DFT results

Cr2Ge (space group P31m) / r²SCAN / density: 6.68 g/cm³ / energy above competing phases: -3 meV/atom / cohesive energy: 3.63 eV/atom / states at Fermi level: 0.35 per eV per atom
TiW3 (space group #71) / r²SCAN+DMFT at 600 K with a fixed double counting / magnetic ions' share of the states at the poorer edge of the gap by DMFT, taken as 0 if there is no gap or a wide band sets it: 0.00 %
K4Sr8Nb5V7O36 (space group #119) / r²SCAN / formation energy: -2.96 eV/atom
LaCo2F7 (space group #4) / r²SCAN+U / density: 5.02 g/cm³ / energy above competing phases: 44 meV/atom
RbFe5Ti5F36 (space group P2/m) / r²SCAN+U (remark: the magnetic order is undecided) / largest atomic moment: 4.08 μB / magnetisation: 0.08 T / lead of parallel spins over the best other order: -45.1 meV per magnetic atom
Mn2Fe3Ge (space group P63/mmc) / r²SCAN / bulk modulus: 123 GPa
Th4CoPd14In (space group #12), double counting: fixed, bands: pbesol, kelvin: 600 / PBEsol+DMFT at 600 K with a fixed double counting, paramagnetic / paramagnet's gap by DMFT: 0.0 eV / mass enhancement by DMFT: 2.77 / electronic heat capacity coefficient γ by DMFT, per formula unit: 48.8 mJ/(mol K²) / paramagnet's largest lasting local moment along one axis by DMFT: 1.17 μB / largest instantaneous local moment along one axis by DMFT: 1.65 μB
TiPd5Se (space group P4/mmm) / r²SCAN / bulk modulus: 142 GPa
Gd4Mo4O11 (space group Pbam) / r²SCAN+U / magnetic moment: 0.00 μB/atom
Ni2GaAlS5 (space group Cm) / r²SCAN+rVV10 / volume: 16.7 Å³/atom
CBi (space group #69) / r²SCAN+rVV10 / magnetic moment: 0.00 μB/atom
BeB12N2 (space group #166) / the RPA on formation and cohesion (on r²SCAN's orbitals) / formation energy by the RPA: -0.47 eV per atom / cohesive energy by the RPA: 5.79 eV per atom
BaMnSc2S5 (space group Amm2) / r²SCAN / volume: 22.6 Å³/atom
Sn3S4 (space group #12) / HSE06 / calculated least direct gap: 0.74 eV / calculated band gap with spin-orbit coupling: 0.74 eV
Bi2SbSe5 (space group #12) / r²SCAN+rVV10 / formation energy: -0.32 eV/atom
LiZr6TiB16 (space group #191) / r²SCAN / volume: 10.0 Å³/atom
TiVMoSe5 (space group #147) / r²SCAN+rVV10 / volume: 20.9 Å³/atom
SrCrN2 (space group I-42d) / r²SCAN / lead of the best altermagnetic order over the best other: -141.2 meV per magnetic atom
Ti2SiS5 (space group #1) / r²SCAN+rVV10 / volume: 20.4 Å³/atom
SrZn3O4 (space group Pmn21) / r²SCAN / density: 5.30 g/cm³ / cohesive energy: 4.13 eV/atom
Sn3As2 (space group R-3m), no spin / r²SCAN+rVV10 / density: 6.49 g/cm³ / cohesive energy: 3.32 eV/atom / states at Fermi level: 0.287 per eV per atom
ZnFeIn2Ga2O7N (space group Cm) / r²SCAN+U / volume: 11.6 Å³/atom
La2Ni2Se5 (space group #5) / r²SCAN+rVV10 / magnetic moment: 0.00 μB/atom
Mg2CdBi2 (space group #11) / r²SCAN+rVV10 / bulk modulus: 43 GPa
BiSi2Se6 (space group #4) / r²SCAN+rVV10 / volume: 28.2 Å³/atom
L12 Ni3Si, no spin / r²SCAN / density: 8.15 g/cm³ / cohesive energy: 5.09 eV/atom / states at Fermi level: 0.508 per eV per atom [lab value: Ni3Si (cubic, Pm-3m): density 7.9 g/cm³]
(1 1 0) SrSiAs2 surface (space group #122) / r²SCAN / ionization potential: 4.11 eV
Nb2VTeSe8 (space group #11) / r²SCAN+D4 / volume: 22.4 Å³/atom
ordered MnSn0.5Ge0.5 (space group #4) / r²SCAN / volume: 16.9 Å³/atom
Zn2TeS (space group P-4m2) / r²SCAN+rVV10 / density: 5.13 g/cm³ / energy above competing phases: 66 meV/atom / cohesive energy: 2.92 eV/atom
ordered Ge0.5Si0.5 (space group #51) / r²SCAN+rVV10 / volume: 21.2 Å³/atom
Y3CoFe3O10 (space group #12) / r²SCAN / calculated band gap: 0.70 eV